{"formula": "α-cristobalite SiO2(101) with 4.9 NH2 per nm²", "case": "band of the symmetric N-H stretch of weakly hydrogen-bonded NH2 bonded to Hf and Si (one mode per cell) at the reacting site after the step N-H* + HfCl4 → N-HfCl3* + HCl, 1.6 nm² cell", "xc": "r2SCAN+rVV10", "remark": "one of several forms of this termination; the product may have lower forms", "average length of the stretching bonds [Å]": 1.024, "Cartesian force constant of the bonded pair projected onto the bond axis [eV/Å²]": 37.8, "d(H···N) [Å]": 2.53}